HISS predicts that an As dangling bond (backed by two Ga and one Al) with S in place of the As near the interface of Al2O3 on As-terminated GaAs(001) (1.0 Å into the GaAs from interface 2, the lower As-terminated (001) face of GaAs against Al2O3) (remark: one site in one model; the carrier is trapped on other atoms nearby; the same calculation in HSE06 missed its lab check) has a (+2/+1) charge transition level above the VBM of GaAs of 0.11 eV.